DFT results

Compound; Symmetry; Case; Functional; Computed band gap [eV]; measured
CuPd2In3; P4/mmm; -; rVV10; 0.0; -
CdSiP2; I-42d; -1% biaxial strain in the (001) plane; DFT (r2SCAN); 1.7; unstrained CdSiP2 (I-42d): band gap 2.1 eV (single crystal)
Hg2Mg2S3Se; Pmm2; keeping the Cd2Mg2S3Se lattice; DFT (PBEsol); 0.8; -
strontium nitride chloride (Sr2NCl); R-3m; -; hybrid DFT (HSE06); 2.9; -